- clean (110) surface of molybdenum, surface Mo atom (bonded to 10 Mo, and to 2 O of the adsorbate; 0.1 Å above the adsorbate-free surface's top heavy atom) beside intact adsorbed hexafluoroacetylacetone (enol), coverage 0.89 per nm²: RPBE ΔSCF on r2SCAN+rVV10 geometries (remark: its lab check passed, but had no case like this) core-level Mo 3d5/2 binding energy (from the Fermi level, calibrated to one measured line) 227.99 eV, core-level Mo 3d5/2 binding-energy shift (relative to the substrate's own line) 0.10 eV